First-principles data

compound & symmetry & theory & ion-clamped dielectric constant \\
\hline
Li2B4O7 & I41cd & HSE06+D3 & 2.49 \\